Within r2SCAN+rVV10, the reaction HfCp(NMe2)3 → Hf(C5H5)(NMe2)2* + NMe2* (HfCp(NMe2)3 = (cyclopentadienyl)tris(dimethylamido)hafnium) at a full inhibitor layer of butyl(dimethylamino)dimethylsilane (bound by SiMe2(nBu)(NMe2) → SiC8H20N* + ½ H2; 1.9 per nm²) on pristine Ru(0001) (1.57 nm² supercell) (remark: the inhibitors move aside, over an unknown barrier) is found to have a q$_{Bader}$ of the reacting Ru atom at the transition state of 0.16 e, a q$_{Bader}$ of the reacting Hf atom at the transition state of 2.24 e and a q$_{Bader}$ of the reacting N atom at the transition state of -1.09 e.